Computed values

When the (101) surface of CoPtSi4 [P4/mmm] (12.8 Å film) is calculated with PBE, the work function is 4.89 eV.

When a sheet of HfZrSe2Te2 [P2/m] (1 layer) is calculated with r²SCAN, the work function is 5.00 eV.